First-principles data

ferroelectric LiNbO3 in R3c, Bi on Nb's site / HSE06 / closest bismuth–oxygen distance, charge state +4 1.99 angstrom / Bi off-site displacement, q = +4 0.17 angstrom / closest bismuth–oxygen distance, charge state 0 2.03 angstrom / Bi off-site displacement, q = 0 0.07 angstrom / closest bismuth–oxygen distance, charge state -2 2.20 angstrom / Bi off-site displacement, q = -2 0.03 angstrom
rhombohedral BaTiO3 in R3m, Bi on Ti's site / HSE06 / closest bismuth–oxygen distance, charge state +1 2.05 angstrom / Bi off-site displacement, q = +1 0.17 angstrom / closest bismuth–oxygen distance, charge state -1 2.22 angstrom / Bi off-site displacement, q = -1 0.13 angstrom